Computed values

compound, symmetry, theory, remark, formation energy [eV per atom]
tetragonal AgAu2VSe4, P-42m, GGA-PBEsol, -, -0.24
BaNi3P2, C2/m, r²SCAN, -, -0.74
rhombohedral PtNi2Te3Se3, R3, r²SCAN+rVV10, -, -0.33
orthorhombic Ge5Si3C2, Imm2, SevenNet-0 (machine-learned potential), doubtful: it relaxed to a cell whose proportions differ from the given one's by over 8%, 0.27